Calculated properties

According to RPBE at r2SCAN's lattice, interstitial C next to interstitial C in 4H-SiC (space group P63mc) (4H polytype, charge 0, Cs symmetry, local vibrational mode: the highest of 7, shared by the defect's C and C) has a harmonic vibrational frequency of 1577 1/cm.
According to RPBE at r2SCAN's lattice, the H-Fe pair (H(i)–Fe(Ga)) in wurtzite gallium mononitride (charge 0, Cs symmetry, local vibrational mode: the 3rd highest of 4, a bend or wag of H across its bond to N) has a harmonic vibrational frequency of 856 1/cm.
At the r2SCAN+rVV10 level, the band of the antisymmetric Si-O stretch of O bonded to two Si (one mode per cell) at the reacting site before the step O-SiHCl2* + H2O → O-SiHCl(OH)* + HCl (earlier: SiHCl3 binds at O-H and loses Cl as HCl) on amorphous SiO2 slab bearing 4.1 OH per square nanometer of surface (A_cell = 1.5 nm²) (remark: such values missed their lab check in r2SCAN+rVV10; one small patch, and a learned potential made the glass) shows a harmonic frequency of 1149 1/cm and a harmonic vibrational frequency upon H-to-D isotopic substitution of 1145 1/cm.
According to ωB97X-D3(BJ), gaseous FeOBr (name: bromooxoiron) has a harmonic vibrational frequency of mode 1 of 4 (ascending order) of 67 1/cm, a harmonic vibrational frequency of mode 2 of 4 (ascending order) of 68 1/cm, a harmonic vibrational frequency of mode 3 of 4 (ascending order) of 307 1/cm and a harmonic vibrational frequency of mode 4 of 4 (ascending order) of 921 1/cm.
According to r2SCAN, Mg on Si's site next to Si on N's site in β-Si3N4 (space group P63/m) (charge +3, C1 but nearly Cs symmetry, local vibrational mode: the 2nd highest of 2, mostly of atoms other than the defect's Si, in a phonon gap) (remark: its lab check passed, but had no case like this; may depend on the cell's size and k-points; may lie within the host's longitudinal optical band) has a harmonic vibrational frequency of 763 1/cm.
At the rev-vdW-DF2 level, the band of the Si-H stretch of SiH bonded to Ge and two Si (one mode per cell) at the reacting site after the step Si2H6(g) → Si2H5* + H* (at the two atoms of one dimer (bare Si and bare Ge)) on pristine Si(001)(2×1) (A_cell = 2.4 nm²) (remark: the product may have lower forms) shows a harmonic frequency of 2076 1/cm.
According to HSE06 at r2SCAN's lattice, Si at the Zn position (Si(Zn)) in wurtzite zinc monoxide (charge +2, C3v symmetry, local vibrational mode: the highest of 3, 2-fold degenerate) (remark: its lab check passed, but had no case like this) has a harmonic vibrational frequency of 849 1/cm.
According to r2SCAN+rVV10, the band of the C-H stretch of CH3 bonded to Ru and Si (the 3rd highest in wavenumber of 3 such; one mode per cell) at the reacting site before the step Cl* + SiMe3* → SiMe3Cl (earlier: SiMe3Cl dissociates at its bond to Cl) on bare Ru(0001) surface (A_cell = 1.0 nm²) (remark: such values missed their lab check in r2SCAN+rVV10) has a harmonic frequency of 2590 1/cm, a Morse-corrected vibrational frequency of 2460 1/cm and a harmonic vibrational frequency upon H-to-D isotopic substitution of 1892 1/cm.
According to PBEsol, the band of the Ge-H stretch of GeH bonded to three Si (mixed with the Ge-H stretch of GeH bonded to Ge and two Si; one mode per cell) on Si0.5Ge0.5(100)-(2×1) with the single dangling bond of every dimer atom passivated by H (A_cell = 1.2 nm²) (remark: one random arrangement of the alloy) has a harmonic frequency of 2010 1/cm.
At the ωB97X-D3(BJ) level, gaseous Ru(N2)⁺ (quartet, cation of: (dinitrogen)ruthenium) shows a harmonic vibrational frequency of mode 1 of 4 (ascending order) of 229 1/cm, a harmonic vibrational frequency of mode 2 of 4 (ascending order) of 230 1/cm, a harmonic vibrational frequency of mode 3 of 4 (ascending order) of 248 1/cm and a harmonic vibrational frequency of mode 4 of 4 (ascending order) of 2480 1/cm.
According to PBEsol, the band of the N-C stretch of CH3 bonded to N (mixed with the C-C stretch of CH3 bonded to C; skeletal bend at Hf bonded to Ge and three N; the lower in wavenumber of 2 such; 3 modes per cell) at the reacting site after the step Ge-H* + Hf(NEtMe)4 → Ge-Hf(NEtMe)3* + HNEtMe on Ge(100)-(2×1) with the dangling bond of each dimer atom saturated by H (A_cell = 1.3 nm²) (remark: the product may have lower forms) has a harmonic band position averaged over modes with intensities as weights of 1004 1/cm.
At the ωB97X-D3(BJ) level, gaseous AsI2⁻ (singlet, anion of: arsenic diiodide) (remark: a ground state's spin is unsure) shows a harmonic vibrational frequency of mode 1 of 3 (ascending order) of 70 1/cm, a harmonic vibrational frequency of mode 2 of 3 (ascending order) of 224 1/cm and a harmonic vibrational frequency of mode 3 of 3 (ascending order) of 231 1/cm.